Simulation summary

Task: estimate the r2SCAN+rVV10 result for one Ar atom in amorphous Ta3N5 (remark: not checked against measurements; a learned potential made the glass; in some cells a lower path may be missing, or what the saddle joins is unconfirmed, or the barrier is only a lower bound for its path, or counted from a lower form of the glass).
Answer: median diffusion barrier over 5 cells (highest point on the lowest-barrier path through the glass, relative to the lowest-energy site) 4.73 eV and zero-point-corrected migration barrier (maximum along the most favorable pathway through the glass, referenced to the deepest site, median of 5 simulation cells) 4.74 eV

Q: What does rev-vdW-DF2 on r2SCAN+rVV10 geometries give for one triplet O2 molecule in Hf2Si2O5N2 in the amorphous state (at one cell's bottleneck, in a ring of 2 Hf, 4 Si, 2 N and 4 O atoms, centred 1.84 Å from the nearest atom of the undisturbed glass, closest contact O to O 2.32 Å) (remark: not checked against measurements; a learned potential made the glass; the search can miss sites where the gas takes an electron or reacts; for the intact gas, which may also react with the glass; the gas is partly an ion, which semilocal DFT favours; some of the gas's spin passes to the glass)?
A: The overall diffusion barrier along the optimal minimum-energy path (MEP) through the glass, referenced to the lowest-energy site is 2.32 eV.

Task: estimate the r2SCAN+rVV10 result for one Ar atom in TiSi2O6 in the amorphous state (at one cell's bottleneck, in a ring of 3 Ti, 4 Si and 7 O atoms, centred 2.19 Å from the nearest atom of the undisturbed glass, closest contact Ar to O 2.59 Å) (remark: not checked against measurements; a learned potential made the glass; counted from a lower form of the glass).
Answer: overall diffusion barrier along the optimal minimum-energy path (MEP) through the glass, referenced to the lowest-energy site 1.49 eV

Task: estimate the r2SCAN+rVV10 result for one N2 molecule in amorphous Si44O66 (SiOₓ, x = 1.5) (remark: not checked against measurements; the glass is a bond-switching model; in some cells the top is approximate, as no saddle converged, or a lower site may be missing).
Answer: median diffusion barrier over 5 cells (highest point on the lowest-barrier path through the glass, relative to the lowest-energy site) 1.24 eV and zero-point-corrected migration barrier (maximum along the most favorable pathway through the glass, referenced to the deepest site, median of 5 simulation cells) 1.27 eV

Q: What does r2SCAN on r2SCAN+rVV10 geometries give for one H2O molecule in Nb2O5 in the amorphous state (in the limiting constriction of one cell, whose centre lies 1.68 Å from the nearest atom of the undistorted network, shortest contact 1.69 Å for H···O) (remark: not checked against measurements; a learned potential made the glass; bonds of the glass change; for the intact gas, which may also react with the glass; what the saddle joins is unconfirmed; the barrier is only a lower bound for its path; one of the path's saddles is unconfirmed, so the barrier may be too low; a lower path may be missing; counted from a lower form of the glass)?
A: The overall diffusion barrier along the optimal minimum-energy path (MEP) through the glass, referenced to the lowest-energy site is 1.77 eV.

Task: estimate the PBE0-D3(BJ) on r2SCAN+rVV10 geometries result for one He atom in amorphous LaAlO3 (remark: not checked against measurements; a learned potential made the glass; in some cells the top is approximate, as no saddle converged, or a lower site may be missing).
Answer: median diffusion barrier over 5 cells (highest point on the lowest-barrier path through the glass, relative to the lowest-energy site) 0.98 eV

Q: What does r2SCAN on r2SCAN+rVV10 geometries give for one He atom in amorphous SiOₓ with x = 1.75 (modelled as Si40O70) (remark: not checked against measurements; the glass is a bond-switching model; in some cells a structure isn't fully relaxed)?
A: The median diffusion barrier over 5 cells (highest point on the lowest-barrier path through the glass, relative to the lowest-energy site) is 0.27 eV.